Relaxed structures from a DFT study of the reaction GaCH3(g) → GaCH3* (adsorption of a growth species) on clean AlAs(001)-c(4×4)β

They can include metastable forms, forms that only their symmetry keeps from distorting, and reference structures, such as a clean host or a free molecule. Many lattices were held, and may come from another functional. Learned potentials proposed many of the starting structures, and made any amorphous part.

A slab (24 Al, 38 As, 1 C, 1 Ga and 15 H atoms), relaxed in r2SCAN+rVV10 with the first 28 atoms held:
79
Lattice="11.331 0 0 0 11.331 0 0 0 25" pbc="T T F"
H 0.594 0.594 6
H 6.259 0.594 6
H 2.239 2.239 6
H 7.904 2.239 6
H 5.072 5.072 6
H 10.737 5.072 6
H 0.594 6.259 6
H 6.259 6.259 6
H 2.239 7.904 6
H 7.904 7.904 6
H 5.072 10.737 6
H 10.737 10.737 6
As 1.416 1.416 6.994
As 7.082 1.416 6.994
As 4.249 4.249 6.994
As 9.915 4.249 6.994
As 1.416 7.082 6.994
As 7.082 7.082 6.994
As 4.249 9.915 6.994
As 9.915 9.915 6.994
Al 2.833 0 8.41
Al 8.498 0 8.41
Al 0 2.833 8.41
Al 5.665 2.833 8.41
Al 2.833 5.665 8.41
Al 8.498 5.665 8.41
Al 0 8.498 8.41
Al 5.665 8.498 8.41
As 9.891 1.437 9.827
As 4.242 1.472 9.818
As 1.46 4.248 9.826
As 7.109 4.224 9.824
As 4.24 7.099 9.82
As 9.91 7.132 9.833
As 1.425 9.896 9.817
As 7.135 9.905 9.831
Al 5.715 0.06 11.186
Al 0.035 5.7 11.218
Al 5.694 5.679 11.218
Al 2.866 8.534 11.232
Al 11.301 11.305 11.234
Al 2.912 2.918 11.275
Al 8.55 2.884 11.275
Al 8.601 8.597 11.305
As 1.422 1.45 12.521
As 4.255 10.012 12.548
As 9.946 4.321 12.633
As 7.162 7.092 12.577
As 7.136 1.427 12.685
As 1.452 7.126 12.669
As 4.335 4.292 12.763
As 9.978 9.942 12.849
Al 5.705 8.568 13.813
Al 11.274 2.765 13.947
Al 2.74 11.315 13.945
Al 2.843 5.715 14.095
Al 8.577 5.743 14.083
Al 8.621 0.186 14.221
Al 5.854 2.915 14.153
Al 0.126 8.478 14.265
As 4.216 1.398 15.343
As 1.364 4.199 15.372
As 4.294 7.343 15.363
As 6.903 9.965 15.406
As 7.164 4.434 15.582
As 9.899 7.091 15.633
As 1.4 10.156 15.592
As 10.151 1.457 15.657
Ga 2.435 2.427 16.624
As 9.056 3.367 16.789
As 10.899 5.178 16.801
As 3.265 9.106 16.763
As 5.106 10.916 16.792
As 5.876 6.659 17.085
As 7.428 8.389 17.197
C 1.926 1.93 18.435
H 2.145 0.876 18.616
H 0.859 2.112 18.578
H 2.492 2.543 19.142

A slab (24 Al, 38 As, 1 C, 1 Ga and 15 H atoms), relaxed in r2SCAN+rVV10 with the first 28 atoms held:
79
Lattice="11.331 0 0 0 11.331 0 0 0 25" pbc="T T F"
H 0.594 0.594 6
H 6.259 0.594 6
H 2.239 2.239 6
H 7.904 2.239 6
H 5.072 5.072 6
H 10.737 5.072 6
H 0.594 6.259 6
H 6.259 6.259 6
H 2.239 7.904 6
H 7.904 7.904 6
H 5.072 10.737 6
H 10.737 10.737 6
As 1.416 1.416 6.994
As 7.082 1.416 6.994
As 4.249 4.249 6.994
As 9.915 4.249 6.994
As 1.416 7.082 6.994
As 7.082 7.082 6.994
As 4.249 9.915 6.994
As 9.915 9.915 6.994
Al 2.833 0 8.41
Al 8.498 0 8.41
Al 0 2.833 8.41
Al 5.665 2.833 8.41
Al 2.833 5.665 8.41
Al 8.498 5.665 8.41
Al 0 8.498 8.41
Al 5.665 8.498 8.41
As 9.889 1.438 9.828
As 4.241 1.473 9.818
As 1.458 4.249 9.826
As 7.109 4.224 9.823
As 4.239 7.1 9.821
As 9.908 7.133 9.832
As 1.424 9.897 9.816
As 7.134 9.906 9.831
Al 5.714 0.062 11.187
Al 0.032 5.701 11.217
Al 5.694 5.68 11.218
Al 2.864 8.535 11.231
Al 11.299 11.305 11.233
Al 2.911 2.918 11.274
Al 8.547 2.885 11.276
Al 8.6 8.598 11.304
As 1.42 1.451 12.518
As 4.252 10.014 12.546
As 9.942 4.324 12.631
As 7.162 7.093 12.577
As 7.133 1.43 12.689
As 1.448 7.128 12.668
As 4.335 4.293 12.762
As 9.975 9.942 12.848
Al 5.702 8.569 13.81
Al 11.271 2.766 13.941
Al 2.737 11.316 13.943
Al 2.84 5.715 14.092
Al 8.578 5.747 14.085
Al 8.617 0.185 14.221
Al 5.846 2.914 14.158
Al 0.122 8.478 14.267
As 4.206 1.4 15.347
As 1.359 4.201 15.366
As 4.29 7.343 15.357
As 6.896 9.966 15.404
As 7.166 4.434 15.582
As 9.899 7.091 15.638
As 1.393 10.162 15.589
As 10.152 1.455 15.652
Ga 2.391 2.4 16.6
As 9.059 3.362 16.789
As 10.899 5.174 16.801
As 3.258 9.105 16.756
As 5.098 10.914 16.79
As 5.873 6.651 17.074
As 7.417 8.389 17.193
C 1.833 1.873 18.388
H 2.012 0.808 18.54
H 0.77 2.086 18.516
H 2.406 2.448 19.12

A slab (24 Al, 38 As, 1 C, 1 Ga and 15 H atoms), relaxed in r2SCAN+rVV10 with the first 28 atoms held:
79
Lattice="11.331 0 0 0 11.331 0 0 0 25" pbc="T T F"
H 0.594 0.594 6
H 6.259 0.594 6
H 2.239 2.239 6
H 7.904 2.239 6
H 5.072 5.072 6
H 10.737 5.072 6
H 0.594 6.259 6
H 6.259 6.259 6
H 2.239 7.904 6
H 7.904 7.904 6
H 5.072 10.737 6
H 10.737 10.737 6
As 1.416 1.416 6.994
As 7.082 1.416 6.994
As 4.249 4.249 6.994
As 9.915 4.249 6.994
As 1.416 7.082 6.994
As 7.082 7.082 6.994
As 4.249 9.915 6.994
As 9.915 9.915 6.994
Al 2.833 0 8.41
Al 8.498 0 8.41
Al 0 2.833 8.41
Al 5.665 2.833 8.41
Al 2.833 5.665 8.41
Al 8.498 5.665 8.41
Al 0 8.498 8.41
Al 5.665 8.498 8.41
As 9.889 1.444 9.827
As 4.239 1.479 9.817
As 1.467 4.246 9.827
As 7.103 4.227 9.833
As 4.233 7.099 9.832
As 9.913 7.124 9.823
As 1.43 9.895 9.818
As 7.134 9.898 9.82
Al 0.003 0.009 11.213
Al 5.718 0.056 11.165
Al 5.654 5.649 11.245
Al 0.036 5.7 11.211
Al 2.859 8.537 11.25
Al 2.946 2.95 11.293
Al 8.552 2.886 11.284
Al 8.572 8.558 11.278
As 1.449 1.477 12.521
As 4.262 10.021 12.544
As 9.954 4.33 12.634
As 7.138 7.066 12.576
As 7.1 1.446 12.669
As 1.467 7.093 12.685
As 4.33 4.295 12.849
As 9.98 9.938 12.763
Al 5.681 8.546 13.807
Al 2.933 0.179 13.944
Al 0.157 2.976 13.948
Al 8.533 0.075 14.095
Al 8.508 5.674 14.085
Al 2.728 5.626 14.217
Al 11.326 8.393 14.153
Al 5.766 2.788 14.266
As 1.525 10.023 15.335
As 10.047 1.561 15.371
As 4.273 7.357 15.396
As 6.912 9.947 15.361
As 4.078 1.528 15.596
As 7.17 4.336 15.628
As 9.805 7.092 15.591
As 1.474 4.09 15.658
Ga 0.501 0.485 16.602
As 9.084 3.353 16.808
As 10.892 5.196 16.782
As 3.337 9.15 16.793
As 5.145 10.991 16.752
As 7.58 8.365 17.087
As 5.853 6.805 17.173
H 1.498 2.017 18.314
C 1.03 1.033 18.394
H 1.74 0.326 18.828
H 0.147 1.111 19.032

A slab (24 Al, 38 As, 1 C, 1 Ga and 15 H atoms), relaxed in r2SCAN+rVV10 with the first 28 atoms held:
79
Lattice="11.331 0 0 0 11.331 0 0 0 25" pbc="T T F"
H 0.594 0.594 6
H 6.259 0.594 6
H 2.239 2.239 6
H 7.904 2.239 6
H 5.072 5.072 6
H 10.737 5.072 6
H 0.594 6.259 6
H 6.259 6.259 6
H 2.239 7.904 6
H 7.904 7.904 6
H 5.072 10.737 6
H 10.737 10.737 6
As 1.416 1.416 6.994
As 7.082 1.416 6.994
As 4.249 4.249 6.994
As 9.915 4.249 6.994
As 1.416 7.082 6.994
As 7.082 7.082 6.994
As 4.249 9.915 6.994
As 9.915 9.915 6.994
Al 2.833 0 8.41
Al 8.498 0 8.41
Al 0 2.833 8.41
Al 5.665 2.833 8.41
Al 2.833 5.665 8.41
Al 8.498 5.665 8.41
Al 0 8.498 8.41
Al 5.665 8.498 8.41
As 4.226 1.462 9.825
As 9.902 1.45 9.835
As 1.462 4.227 9.825
As 7.104 4.235 9.82
As 4.234 7.105 9.82
As 9.912 7.12 9.818
As 1.45 9.902 9.835
As 7.12 9.912 9.818
Al 0.038 0.039 11.233
Al 5.674 0.019 11.193
Al 5.622 5.622 11.218
Al 0.019 5.674 11.193
Al 8.609 8.609 11.248
Al 2.913 2.913 11.305
Al 8.552 2.909 11.268
Al 2.909 8.553 11.268
As 7.111 7.111 12.465
As 1.464 1.464 12.64
As 7.051 1.491 12.585
As 1.491 7.052 12.584
As 9.974 4.299 12.69
As 4.299 9.975 12.69
As 4.279 4.279 12.823
As 9.993 9.993 12.756
Al 8.463 5.766 13.935
Al 5.766 8.464 13.935
Al 8.501 0.2 14.016
Al 0.201 8.502 14.016
Al 2.925 0.134 14.102
Al 0.134 2.925 14.101
Al 5.652 2.721 14.208
Al 2.721 5.652 14.207
As 9.919 7.168 15.331
As 7.169 9.917 15.332
As 7.112 4.347 15.396
As 4.347 7.112 15.394
As 9.96 1.531 15.477
As 1.531 9.96 15.478
As 4.211 1.418 15.732
As 1.418 4.21 15.732
As 5.192 5.193 16.656
As 8.998 3.446 16.811
As 10.813 5.304 16.784
As 8.938 8.935 16.789
As 3.447 8.997 16.81
As 5.305 10.812 16.785
Ga 10.794 10.794 16.783
H 0.636 0.677 18.682
C 11.211 11.219 18.657
H 10.315 0.236 19.175
H 0.267 10.336 19.17

A slab (24 Al, 38 As, 1 C, 1 Ga and 15 H atoms), relaxed in r2SCAN+rVV10 with the first 28 atoms held:
79
Lattice="11.331 0 0 0 11.331 0 0 0 25" pbc="T T F"
H 0.594 0.594 6
H 6.259 0.594 6
H 2.239 2.239 6
H 7.904 2.239 6
H 5.072 5.072 6
H 10.737 5.072 6
H 0.594 6.259 6
H 6.259 6.259 6
H 2.239 7.904 6
H 7.904 7.904 6
H 5.072 10.737 6
H 10.737 10.737 6
As 1.416 1.416 6.994
As 7.082 1.416 6.994
As 4.249 4.249 6.994
As 9.915 4.249 6.994
As 1.416 7.082 6.994
As 7.082 7.082 6.994
As 4.249 9.915 6.994
As 9.915 9.915 6.994
Al 2.833 0 8.41
Al 8.498 0 8.41
Al 0 2.833 8.41
Al 5.665 2.833 8.41
Al 2.833 5.665 8.41
Al 8.498 5.665 8.41
Al 0 8.498 8.41
Al 5.665 8.498 8.41
As 9.912 1.441 9.826
As 4.237 1.452 9.834
As 1.452 4.237 9.834
As 7.115 4.225 9.817
As 4.225 7.115 9.817
As 9.902 7.131 9.82
As 1.441 9.912 9.826
As 7.131 9.902 9.82
Al 0.007 0.007 11.249
Al 5.698 0.01 11.204
Al 5.642 5.642 11.184
Al 0.01 5.699 11.204
Al 2.882 2.882 11.293
Al 8.578 2.902 11.257
Al 2.903 8.578 11.257
Al 8.629 8.629 11.28
As 7.117 7.117 12.463
As 1.436 1.435 12.64
As 7.174 1.408 12.584
As 1.408 7.175 12.583
As 9.977 4.3 12.692
As 4.3 9.977 12.692
As 4.28 4.279 12.755
As 9.994 9.995 12.826
Al 8.478 5.781 13.934
Al 5.781 8.478 13.934
Al 5.739 2.713 14.019
Al 2.712 5.739 14.018
Al 11.323 2.784 14.103
Al 2.784 11.323 14.104
Al 8.588 0.197 14.205
Al 0.197 8.588 14.204
As 7.084 4.32 15.333
As 4.32 7.084 15.332
As 9.89 7.142 15.393
As 7.142 9.89 15.394
As 4.278 1.394 15.487
As 1.395 4.277 15.486
As 10.024 1.507 15.727
As 1.507 10.024 15.727
As 9.049 9.049 16.671
As 8.942 3.44 16.792
Ga 3.463 3.462 16.8
As 5.319 5.318 16.783
As 10.802 5.256 16.803
As 3.44 8.94 16.791
As 5.257 10.801 16.804
H 2.26 2.297 18.709
C 3.046 3.055 18.678
H 3.932 2.674 19.191
H 2.697 3.954 19.19

A slab (24 Al, 38 As, 1 C, 1 Ga and 15 H atoms), relaxed in r2SCAN+rVV10 with the first 28 atoms held:
79
Lattice="11.331 0 0 0 11.331 0 0 0 25" pbc="T T F"
H 0.594 0.594 6
H 6.259 0.594 6
H 2.239 2.239 6
H 7.904 2.239 6
H 5.072 5.072 6
H 10.737 5.072 6
H 0.594 6.259 6
H 6.259 6.259 6
H 2.239 7.904 6
H 7.904 7.904 6
H 5.072 10.737 6
H 10.737 10.737 6
As 1.416 1.416 6.994
As 7.082 1.416 6.994
As 4.249 4.249 6.994
As 9.915 4.249 6.994
As 1.416 7.082 6.994
As 7.082 7.082 6.994
As 4.249 9.915 6.994
As 9.915 9.915 6.994
Al 2.833 0 8.41
Al 8.498 0 8.41
Al 0 2.833 8.41
Al 5.665 2.833 8.41
Al 2.833 5.665 8.41
Al 8.498 5.665 8.41
Al 0 8.498 8.41
Al 5.665 8.498 8.41
As 9.898 1.445 9.824
As 4.239 1.47 9.828
As 1.474 4.231 9.824
As 7.103 4.218 9.823
As 4.218 7.106 9.839
As 9.926 7.121 9.82
As 1.436 9.891 9.824
As 7.127 9.918 9.823
Al 0.026 0.028 11.217
Al 5.706 0.053 11.201
Al 5.644 5.631 11.212
Al 0.071 5.705 11.2
Al 8.615 8.608 11.248
Al 2.892 2.89 11.304
Al 8.552 2.886 11.267
Al 2.848 8.534 11.288
As 7.151 7.088 12.465
As 1.453 1.424 12.619
As 9.989 4.314 12.596
As 4.237 10.032 12.586
As 7.133 1.453 12.692
As 1.428 7.1 12.736
As 10.017 9.977 12.75
As 4.282 4.264 12.804
Al 5.692 8.513 13.741
Al 8.662 5.859 13.921
Al 0.036 2.873 13.982
Al 2.871 0.061 14.115
Al 8.567 0.06 14.128
Al 5.647 2.72 14.195
Al 2.744 5.617 14.205
Al 0.087 8.565 14.236
As 7.212 4.435 15.284
As 4.406 7.185 15.326
As 7.001 9.825 15.29
As 9.991 1.533 15.533
As 1.458 3.978 15.616
As 9.929 7.086 15.571
As 1.523 10.032 15.622
As 4.19 1.42 15.682
As 6.237 6.223 16.745
As 8.026 8.09 16.732
As 8.845 3.292 16.815
As 3.419 8.99 16.775
As 5.267 10.818 16.76
Ga 0.455 2.192 17.304
As 10.959 4.52 17.257
H 2.411 0.764 18.027
C 1.454 1.008 18.49
H 0.885 0.094 18.661
H 1.621 1.537 19.431

A slab (24 Al, 38 As, 1 C, 1 Ga and 15 H atoms), relaxed in r2SCAN+rVV10 with the first 28 atoms held:
79
Lattice="11.331 0 0 0 11.331 0 0 0 25" pbc="T T F"
H 0.594 0.594 6
H 6.259 0.594 6
H 2.239 2.239 6
H 7.904 2.239 6
H 5.072 5.072 6
H 10.737 5.072 6
H 0.594 6.259 6
H 6.259 6.259 6
H 2.239 7.904 6
H 7.904 7.904 6
H 5.072 10.737 6
H 10.737 10.737 6
As 1.416 1.416 6.994
As 7.082 1.416 6.994
As 4.249 4.249 6.994
As 9.915 4.249 6.994
As 1.416 7.082 6.994
As 7.082 7.082 6.994
As 4.249 9.915 6.994
As 9.915 9.915 6.994
Al 2.833 0 8.41
Al 8.498 0 8.41
Al 0 2.833 8.41
Al 5.665 2.833 8.41
Al 2.833 5.665 8.41
Al 8.498 5.665 8.41
Al 0 8.498 8.41
Al 5.665 8.498 8.41
As 9.9 1.431 9.829
As 4.242 1.455 9.825
As 1.468 4.244 9.824
As 7.109 4.216 9.822
As 4.211 7.112 9.819
As 9.92 7.127 9.84
As 1.429 9.908 9.824
As 7.132 9.917 9.823
Al 0.029 0.03 11.245
Al 5.704 0.034 11.206
Al 5.638 5.642 11.184
Al 0.073 5.715 11.223
Al 2.898 2.891 11.278
Al 8.544 2.864 11.267
Al 2.853 8.549 11.262
Al 8.608 8.619 11.274
As 7.079 7.138 12.463
As 1.448 1.472 12.621
As 10.037 4.239 12.586
As 4.289 9.962 12.599
As 7.098 1.441 12.699
As 1.471 7.13 12.729
As 4.262 4.292 12.75
As 9.991 10.009 12.804
Al 8.551 5.728 13.738
Al 5.59 8.391 13.92
Al 2.885 0.044 13.987
Al 5.677 2.847 14.138
Al 0.05 2.857 14.115
Al 8.607 0.198 14.203
Al 2.836 5.689 14.225
Al 0.171 8.622 14.198
As 7.257 4.406 15.293
As 9.828 7.07 15.316
As 7.044 9.807 15.287
As 4.235 1.394 15.555
As 1.407 4.222 15.61
As 4.318 7.167 15.568
As 1.48 10.234 15.608
As 10.067 1.504 15.687
As 6.218 6.148 16.723
As 9 3.439 16.768
As 10.841 5.273 16.757
As 8.006 8.016 16.752
As 5.402 10.957 16.813
Ga 2.435 0.676 17.319
As 3.31 9.698 17.251
H 1.098 2.722 18.025
C 1.381 1.794 18.519
H 0.49 1.229 18.801
H 1.981 2.011 19.406
